Relaxed structures from a DFT study of C on P's site at the In core of the 30° Shockley partial in InP (F-43m)

They can include metastable forms and reference structures, such as a clean host or a free molecule. Learned potentials proposed many of the starting structures, and made any amorphous part.

The defect in the dipole's cell (CIn288P287, charge +3), relaxed in r2SCAN:
576
Lattice="22.3452 -20.4671 0.9988 21.172 20.4671 -0.9253 0 0 16.707" pbc="T T T"
P 13.003 9.791 -0.397
In 15.43 10.632 -0.28
In 29.911 10.638 -0.337
P 15.458 13.203 -0.271
P 17.896 6.391 -0.22
P 25.146 6.372 -0.174
In 20.313 7.229 -0.18
In 27.542 7.233 -0.229
P 20.284 9.785 -0.209
P 27.515 9.781 -0.249
In 22.697 10.629 -0.199
P 22.698 13.186 -0.174
In 17.886 14.04 -0.19
In 25.105 14.035 -0.203
P 22.815 2.966 -0.082
In 17.972 3.839 -0.141
In 25.211 3.819 -0.089
P 17.95 16.606 -0.11
P 25.127 16.59 -0.129
In 20.381 17.469 -0.082
In 15.866 0.446 0.045
P 13.527 -0.476 0.143
P 27.849 -0.453 0.116
P 20.56 -0.427 0.059
In 22.966 0.416 0.06
P 18.302 -3.824 0.21
In 20.709 -2.979 0.182
In 13.552 -3.03 0.292
In 27.983 -3.007 0.291
In 30.256 0.35 0.342
P 30.521 -7.232 0.408
P 32.932 -3.713 0.445
In 11.178 -6.56 0.479
In 32.922 -6.315 0.521
P 11.229 -4.047 0.49
P 8.742 -7.29 0.617
In 6.346 -3.008 0.73
In 35.393 -2.988 0.793
P 6.385 -0.445 0.862
In 4.051 0.468 0.975
P 35.552 -0.409 1.119
P 42.902 -0.434 1.067
In 40.509 0.434 1.119
P 4.405 3.001 1.232
In 6.861 3.83 1.299
P 6.921 6.387 1.42
In 35.943 3.909 1.471
P 35.969 6.444 1.538
P 9.972 -0.635 1.627
In 9.36 7.199 1.621
P 11.894 2.922 1.72
P 33.55 3.053 1.739
In 31.14 7.296 1.733
P 31.137 9.833 1.74
In 11.79 10.665 1.672
In 33.28 0.533 1.756
P 14.245 6.385 1.771
P 16.652 9.792 1.818
In 26.31 10.63 1.848
In 14.305 3.827 1.852
In 28.808 3.847 1.918
P 21.528 6.378 1.918
P 28.763 6.395 1.853
In 16.668 7.23 1.857
In 23.935 7.226 1.913
P 23.905 9.781 1.888
In 19.073 10.632 1.877
P 19.09 13.193 1.9
P 26.306 13.183 1.872
In 21.507 14.043 1.922
P 19.19 2.979 1.97
P 26.431 2.958 1.998
In 21.599 3.824 1.995
P 21.561 16.603 2.001
In 23.976 17.468 1.984
In 12.244 0.411 2.145
In 21.944 -16.61 2.225
P 16.962 -0.42 2.194
P 24.193 -0.444 2.158
C 31.39 -0.412 2.175
In 19.365 0.431 2.154
In 26.587 0.403 2.165
P 19.524 -17.479 2.263
P 22.009 -14.055 2.322
In 24.43 -13.201 2.334
In 21.998 -6.389 2.345
P 21.932 -3.835 2.276
In 17.108 -2.973 2.303
In 24.343 -2.996 2.295
In 17.21 -13.178 2.379
P 17.202 -10.631 2.416
P 24.454 -10.64 2.371
In 19.615 -9.784 2.369
In 26.877 -9.791 2.422
P 19.586 -7.231 2.358
P 26.88 -7.224 2.397
In 14.757 -6.393 2.443
P 14.714 -3.84 2.407
P 29.282 -3.785 2.383
In 31.612 -2.641 2.38
In 29.303 -6.359 2.474
In 9.962 -3.099 2.472
P 31.725 -10.689 2.569
In 12.376 -9.802 2.561
P 12.36 -7.259 2.604
P 34.155 -7.217 2.611
In 7.534 -6.437 2.713
In 36.588 -6.406 2.806
P 7.559 -3.887 2.769
In 7.816 0.429 2.795
P 36.636 -3.83 2.878
In 39.083 -3.009 2.977
P 2.953 -0.439 3.079
In 0.567 0.438 3.121
P 39.255 -0.441 3.177
In 36.893 0.483 3.193
P 8.134 2.927 3.373
P 37.105 3.014 3.532
In 34.781 7.287 3.645
In 10.594 3.722 3.747
P 10.584 6.308 3.732
In 32.314 3.957 3.799
P 32.367 6.478 3.806
In 13 7.21 3.841
P 13.003 9.788 3.777
In 29.924 10.664 3.837
In 27.551 7.241 3.944
P 27.527 9.792 3.929
In 15.428 10.633 3.895
P 15.452 13.203 3.903
In 30.284 0.366 3.952
P 30.018 2.937 3.988
P 15.531 2.974 3.978
In 17.956 3.821 4.041
P 17.889 6.379 3.958
P 25.154 6.379 4.001
In 20.307 7.225 3.998
P 20.286 9.785 3.969
In 22.699 10.635 3.978
P 22.713 13.195 4.003
In 17.88 14.038 3.986
In 25.124 14.052 3.973
P 25.186 16.614 4.047
P 22.824 2.971 4.093
In 25.219 3.827 4.071
P 17.938 16.603 4.062
In 20.365 17.462 4.095
P 20.602 -0.432 4.233
P 27.867 -0.439 4.241
In 15.67 0.43 4.244
In 22.995 0.421 4.237
P 23.127 -17.474 4.31
In 25.554 -16.611 4.325
In 18.35 -16.595 4.36
P 25.628 -14.054 4.426
In 20.812 -13.191 4.415
P 23.217 -7.234 4.439
In 18.383 -6.384 4.449
P 18.324 -3.833 4.385
P 25.579 -3.839 4.399
In 20.726 -2.984 4.36
In 27.991 -2.993 4.433
P 13.229 -0.43 4.37
P 18.395 -14.044 4.454
In 28.055 -13.21 4.499
P 20.819 -10.636 4.455
P 28.091 -10.646 4.52
In 16.007 -9.785 4.516
In 23.237 -9.791 4.454
P 15.979 -7.239 4.514
In 25.636 -6.398 4.471
P 32.934 -3.693 4.505
In 13.479 -2.979 4.474
P 13.605 -10.648 4.612
In 30.517 -9.802 4.635
P 30.528 -7.221 4.579
In 11.115 -6.349 4.665
In 32.931 -6.297 4.65
P 11.06 -3.761 4.683
P 8.736 -7.255 4.794
In 6.432 -3.001 4.899
In 35.382 -3.012 4.961
P 6.721 -0.44 4.988
In 4.275 0.427 5.12
P 42.85 -0.442 5.246
P 35.686 -0.434 5.286
In 40.472 0.442 5.285
P 4.44 2.98 5.398
In 6.883 3.814 5.457
In 35.984 3.951 5.643
P 6.931 6.378 5.582
P 35.985 6.477 5.725
In 33.537 0.683 5.846
In 9.363 7.201 5.788
In 11.788 10.674 5.839
P 11.844 2.889 5.927
P 33.567 3.168 5.896
In 31.139 7.295 5.902
P 31.137 9.832 5.912
In 14.277 3.796 6.041
P 14.231 6.363 5.951
P 28.769 6.375 6.021
In 16.657 7.218 6.032
P 16.647 9.783 5.993
In 26.308 10.625 6.023
P 19.197 2.979 6.143
In 28.81 3.819 6.067
P 21.529 6.379 6.093
In 23.936 7.224 6.087
P 23.904 9.778 6.064
In 19.069 10.628 6.053
P 19.089 13.192 6.073
P 26.299 13.176 6.054
In 21.507 14.043 6.095
In 23.98 17.476 6.143
P 26.429 2.964 6.169
In 21.604 3.825 6.167
P 21.564 16.605 6.169
P 16.98 -0.429 6.293
P 24.221 -0.437 6.335
P 31.376 -0.436 6.291
In 19.375 0.43 6.292
In 26.622 0.417 6.307
P 19.514 -17.475 6.436
In 21.935 -16.607 6.403
P 22.002 -14.053 6.497
In 24.421 -13.197 6.511
P 24.446 -10.64 6.546
In 19.623 -9.776 6.55
P 19.59 -7.224 6.542
In 22.004 -6.384 6.525
P 14.714 -3.849 6.533
P 21.94 -3.829 6.461
In 17.107 -2.98 6.46
In 24.351 -2.991 6.472
In 17.227 -13.161 6.557
P 17.21 -10.617 6.601
In 26.87 -9.803 6.6
P 26.864 -7.24 6.572
In 14.762 -6.4 6.6
In 29.284 -6.396 6.649
P 29.257 -3.827 6.553
In 31.689 -2.992 6.6
In 12.109 0.405 6.565
P 31.726 -10.687 6.74
In 12.376 -9.809 6.691
P 12.363 -7.267 6.691
P 34.147 -7.206 6.768
In 7.528 -6.45 6.904
In 9.928 -3.098 6.912
In 36.584 -6.413 6.983
P 7.528 -3.905 6.99
P 36.638 -3.835 7.049
In 39.087 -3.014 7.155
P 2.975 -0.426 7.173
In 0.579 0.438 7.246
In 7.677 0.445 7.221
P 39.288 -0.45 7.373
In 36.945 0.488 7.399
P 8.089 2.963 7.574
P 9.931 -0.626 7.737
P 37.112 3.02 7.709
In 34.778 7.328 7.825
In 10.561 3.742 7.942
P 10.574 6.322 7.909
P 13 9.794 7.948
In 32.326 3.977 7.999
P 32.368 6.497 7.985
In 12.994 7.215 8.014
In 29.912 10.638 8.015
P 17.896 6.393 8.134
In 27.549 7.222 8.114
P 20.284 9.786 8.146
P 27.519 9.772 8.103
In 15.428 10.631 8.071
P 15.455 13.203 8.078
P 15.56 2.98 8.153
P 30.006 3.003 8.191
In 17.973 3.84 8.213
P 25.151 6.372 8.178
In 20.314 7.229 8.174
In 22.697 10.629 8.155
P 22.697 13.186 8.181
In 17.885 14.039 8.162
In 25.105 14.034 8.152
P 17.949 16.606 8.239
P 25.127 16.589 8.226
P 22.82 2.967 8.269
In 25.215 3.82 8.251
In 20.382 17.468 8.271
P 27.808 -0.456 8.437
P 20.571 -0.424 8.411
In 15.867 0.447 8.4
In 22.98 0.416 8.406
In 30.154 0.469 8.375
P 23.132 -17.476 8.478
In 18.359 -16.593 8.541
In 25.562 -16.616 8.485
In 20.713 -2.976 8.535
P 13.527 -0.475 8.497
P 25.629 -14.06 8.592
P 18.401 -14.043 8.633
In 20.816 -13.191 8.595
P 20.823 -10.637 8.633
In 23.239 -9.793 8.635
P 23.219 -7.236 8.618
In 18.373 -6.374 8.627
In 25.636 -6.401 8.649
P 18.306 -3.82 8.563
P 25.584 -3.841 8.575
In 13.552 -3.029 8.646
In 28.002 -3.013 8.62
In 28.06 -13.229 8.666
P 28.088 -10.662 8.695
In 15.997 -9.769 8.694
P 15.963 -7.22 8.695
P 13.581 -10.6 8.791
In 30.513 -9.821 8.813
P 30.521 -7.241 8.757
In 11.178 -6.56 8.832
P 11.229 -4.047 8.844
P 32.963 -3.771 8.755
In 32.94 -6.37 8.851
P 8.742 -7.29 8.971
In 6.346 -3.008 9.084
In 35.41 -3.023 9.14
P 6.383 -0.445 9.216
In 4.048 0.466 9.329
P 42.91 -0.435 9.421
P 35.681 -0.439 9.456
In 40.521 0.437 9.471
P 4.403 2.999 9.586
In 6.859 3.828 9.653
In 35.987 3.953 9.818
P 6.919 6.384 9.774
P 35.984 6.478 9.891
P 9.971 -0.635 9.981
In 33.536 0.682 10.016
In 9.358 7.194 9.975
In 11.791 10.65 10.026
P 11.893 2.923 10.073
P 33.569 3.165 10.08
P 14.242 6.389 10.124
In 31.143 7.3 10.091
P 31.139 9.836 10.096
In 14.303 3.83 10.205
P 28.766 6.398 10.21
In 16.667 7.231 10.21
P 16.649 9.793 10.171
P 23.907 9.779 10.241
In 19.071 10.632 10.23
In 26.314 10.622 10.201
P 26.307 13.177 10.225
P 19.194 2.979 10.323
In 21.604 3.823 10.348
In 28.793 3.854 10.283
P 21.531 6.378 10.271
In 23.939 7.224 10.266
P 19.087 13.194 10.253
In 21.505 14.043 10.276
In 23.975 17.467 10.338
P 26.425 2.964 10.353
P 21.559 16.603 10.356
P 16.968 -0.418 10.548
P 24.203 -0.442 10.511
P 31.384 -0.431 10.543
In 12.243 0.412 10.498
In 19.373 0.431 10.507
In 26.593 0.417 10.512
P 19.523 -17.477 10.616
In 21.945 -16.612 10.579
P 21.939 -3.83 10.629
In 24.351 -2.995 10.647
P 22.006 -14.057 10.675
In 17.228 -13.161 10.732
In 24.428 -13.207 10.687
P 24.447 -10.648 10.724
In 19.623 -9.776 10.723
P 19.59 -7.225 10.711
In 22.002 -6.385 10.698
P 29.248 -3.838 10.743
In 17.11 -2.971 10.656
P 17.21 -10.617 10.769
In 26.869 -9.81 10.775
P 26.861 -7.245 10.75
In 14.758 -6.391 10.797
In 29.283 -6.411 10.829
P 14.715 -3.838 10.761
In 9.962 -3.1 10.825
In 31.67 -3.004 10.8
P 31.723 -10.694 10.923
In 12.378 -9.799 10.916
P 12.361 -7.257 10.958
P 34.156 -7.234 10.967
In 7.535 -6.439 11.067
P 7.559 -3.889 11.122
In 7.815 0.428 11.149
In 36.59 -6.422 11.163
P 36.643 -3.843 11.233
In 39.091 -3.015 11.332
P 2.951 -0.439 11.435
P 39.285 -0.449 11.538
In 0.564 0.437 11.48
In 36.941 0.49 11.575
P 8.133 2.927 11.727
P 37.107 3.024 11.887
In 34.785 7.291 12.006
In 10.593 3.721 12.101
P 10.583 6.307 12.087
P 13 9.789 12.139
In 32.323 3.963 12.194
P 32.369 6.483 12.165
In 12.998 7.21 12.197
In 29.925 10.661 12.195
P 15.531 2.975 12.331
P 17.889 6.38 12.311
In 27.553 7.235 12.309
P 20.285 9.784 12.321
P 27.529 9.787 12.285
In 15.426 10.63 12.252
In 22.699 10.634 12.33
P 15.45 13.201 12.264
In 17.879 14.036 12.343
In 25.124 14.051 12.325
P 22.827 2.969 12.448
P 30.001 2.996 12.383
In 17.957 3.821 12.393
In 25.221 3.827 12.438
P 25.156 6.378 12.358
In 20.307 7.225 12.351
P 22.713 13.194 12.355
P 17.936 16.601 12.422
P 25.185 16.613 12.4
In 20.364 17.46 12.452
P 27.804 -0.458 12.627
P 20.611 -0.43 12.588
In 15.671 0.431 12.596
In 23.007 0.421 12.596
In 30.152 0.467 12.644
P 23.124 -17.475 12.666
In 18.357 -16.593 12.718
In 25.552 -16.614 12.68
P 18.326 -3.831 12.738
In 20.728 -2.983 12.712
P 13.229 -0.43 12.722
P 25.625 -14.058 12.781
P 18.397 -14.042 12.81
In 20.814 -13.191 12.77
P 20.818 -10.636 12.81
In 23.236 -9.793 12.81
P 23.213 -7.236 12.794
In 18.385 -6.383 12.803
In 25.632 -6.403 12.828
P 25.577 -3.843 12.754
In 13.479 -2.979 12.827
In 27.995 -3.016 12.815
In 28.052 -13.218 12.854
P 28.085 -10.654 12.875
In 16.009 -9.783 12.871
P 15.98 -7.237 12.868
P 30.52 -7.24 12.939
P 32.964 -3.773 12.935
P 13.606 -10.645 12.968
In 30.512 -9.819 12.993
In 32.94 -6.371 13.035
In 11.115 -6.35 13.02
P 11.06 -3.762 13.037
P 8.736 -7.257 13.149
In 6.432 -3.001 13.252
In 35.412 -3.021 13.322
P 6.721 -0.44 13.342
In 4.275 0.426 13.475
P 35.68 -0.441 13.632
P 42.847 -0.443 13.608
In 40.469 0.44 13.661
P 4.44 2.98 13.753
In 6.883 3.813 13.811
P 6.93 6.377 13.938
In 35.981 3.943 14.009
P 35.982 6.47 14.083
In 9.363 7.199 14.145
In 33.534 0.67 14.219
In 11.788 10.67 14.209
P 11.844 2.888 14.281
P 33.565 3.156 14.273
P 14.231 6.362 14.306
In 31.14 7.287 14.272
P 16.647 9.782 14.348
P 31.137 9.825 14.269
In 14.277 3.796 14.394
P 21.528 6.378 14.445
P 28.767 6.377 14.396
In 16.657 7.218 14.386
In 23.935 7.224 14.442
P 23.903 9.778 14.417
In 19.069 10.627 14.406
In 26.307 10.626 14.376
P 19.09 13.191 14.428
P 26.299 13.177 14.407
In 21.508 14.043 14.448
P 19.196 2.979 14.496
P 26.427 2.962 14.537
In 21.604 3.825 14.522
In 28.807 3.825 14.497
P 21.565 16.604 14.524
In 23.98 17.476 14.496
P 16.98 -0.43 14.645
In 19.375 0.429 14.643
P 24.217 -0.438 14.706
In 26.617 0.417 14.722
P 19.512 -17.477 14.797
In 21.933 -16.609 14.76
P 21.936 -3.831 14.814
In 17.107 -2.981 14.813
In 24.346 -2.993 14.828
P 31.386 -0.424 14.793
P 22 -14.054 14.853
In 17.225 -13.164 14.913
In 24.42 -13.198 14.866
P 24.445 -10.641 14.901
In 19.621 -9.778 14.905
P 19.588 -7.226 14.896
P 26.861 -7.242 14.928
In 22.002 -6.386 14.881
P 14.714 -3.85 14.886
P 29.251 -3.83 14.928
In 12.109 0.405 14.918
P 17.208 -10.62 14.956
In 12.376 -9.812 15.049
In 26.868 -9.805 14.956
P 12.362 -7.27 15.046
In 14.761 -6.401 14.954
In 29.281 -6.4 15.008
In 31.682 -2.993 14.985
P 31.725 -10.689 15.099
P 34.145 -7.21 15.164
In 7.528 -6.45 15.257
In 36.583 -6.413 15.345
P 7.529 -3.905 15.344
In 9.928 -3.098 15.266
P 36.635 -3.837 15.422
In 39.084 -3.015 15.516
P 2.976 -0.427 15.528
In 0.58 0.437 15.604
In 7.678 0.445 15.574
P 39.254 -0.449 15.738
In 36.894 0.471 15.79
P 8.09 2.963 15.928
P 9.932 -0.626 16.09
P 37.103 3.006 16.072
In 34.768 7.311 16.186
In 10.562 3.742 16.297
P 10.575 6.322 16.265
P 32.364 6.464 16.345
In 32.306 3.935 16.399
In 12.996 7.213 16.371
P 15.56 2.979 16.505
P 30.012 2.906 16.574
P 23.133 -17.476 16.833
In 25.563 -16.614 16.84
In 18.348 -16.6 16.901
P 25.63 -14.057 16.946
P 25.572 -3.845 16.928
P 18.395 -14.05 16.989
In 20.811 -13.194 16.951
In 28.061 -13.225 17.021
P 20.82 -10.64 16.988
In 15.992 -9.777 17.049
In 23.237 -9.794 16.99
P 15.96 -7.227 17.049
P 23.217 -7.239 16.973
In 18.369 -6.379 16.981
In 25.635 -6.402 17.007
P 28.09 -10.657 17.05
P 13.577 -10.613 17.146
In 30.514 -9.811 17.17
